Calculated properties

1. amorphous SiO2 with 4.1 OH per nm², reaction [C5H12O2Si]H* + RuO4 → [C5H12O2Si]ORuO2(OH)* at a full inhibitor layer of trimethoxy(propyl)silane (bound by Si(nPr)(OMe)3 + H* → SiC5H13O2* + CH4O; 2.8 per nm²), 1.45 nm² cell: HSE06-D3(BJ)//r2SCAN+rVV10 (remark: not checked against measurements; an unconfirmed saddle; one patch of a glass that a learned potential made; the slab has a lower form) transition-state energy relative to the separated reactants 0.41 eV, ΔE‡ (from the adsorbed state) 0.79 eV